Task: estimate the r2SCAN meta-GGA result for LaPt2Ge2 (P21/m).
Answer: number of 4s electrons per germanium atom in filled states 1.4, centre of gravity of the occupied Ge 4s states with respect to the Fermi energy -9.18 eV, number of 4p electrons per germanium atom in filled states 2.8 and centre of gravity of the occupied Ge 4p states with respect to the Fermi energy -3.77 eV

Q: What does r2SCAN meta-GGA give for Ti3VRu2 (P4/mmm)?
A: The ΔE$_f$ is -0.59 eV/atom.